Within DFT (LDA), the ordered ZnSe0.5Te0.5 (11-20) surface [P3m1, no. 156] (film thickness 4.1 Å) is found to have a surface energy σ of 0.34 J m⁻².
Within PET-MAD-S 1.6 (machine-learned potential), CsRb [P21/m] is found to have an E_form of 0.00 eV per atom.
A (10-11) slab of hexagonal diamond (carbon) (4.8 Å layer with hydrogen surface passivation) was studied in DFT (PBE), where its calculated direct band gap equals 3.050 eV. When bulk C (diamond, Fd-3m) is measured, the smallest direct gap is 7.3 eV (298 K).
Within DFT (PBEsol), a tin-for-silicon substitution in C11b tungsten silicide (25% Sn doping, +2% biaxial strain in the (001) plane) is found to have a density of electronic states g(E) within roughly 0.4 eV on either side of the Fermi level of 0.180 states/eV per atom.
Within DFT (PBE), the YNi2Si2 (100) surface [I4/mmm, no. 139] (film thickness 3.9 Å) is found to have a density of electronic states g(E) within roughly 0.2 eV on either side of the Fermi level of 0.700 states/eV per atom.
Within r²SCAN+D3(BJ), a 2D form of ordered GaSe0.75S0.25 [Cm, no. 8] (4 ML) is found to have a cleavage energy of 0.26 J m⁻².
TaMoSe4 [P-6m2, no. 187] was studied in rev-vdW-DF2, where its cell parameter a equals 3.377 Å and its c equals 12.94 Å.
Within DFT (r2SCAN), a neutral nitrogen vacancy defect in VWN2 [Imm2, no. 44] (simulation box of 32 atoms) is found to have a mean outward relaxation of the nearest neighbours around the defect of -0.005 Å and a largest atomic shift in the host crystal of 0.033 Å.
the Hg2Zn3S4Se (11-20) surface [R3m, no. 160] (film thickness 4.0 Å) was studied in PBEsol+D3, where its ionisation energy equals 5.89 eV.
the ZrCoBi (110) surface [F-43m, no. 216] (film thickness 4.4 Å) was studied in DFT (PBE), where its electron affinity (EA) equals 3.71 eV.
Within DFT (PBEsol), the RuCo6 (001) surface [C2/m, no. 12] (film thickness 16.4 Å) is found to have a magnetic moment of 1.24 μB/atom.
Within DFT (LDA), Ru2Cl3Br3 [Amm2] is found to have a density of electronic states g(E) within roughly 0.4 eV on either side of the Fermi level of 0.620 states/eV per atom.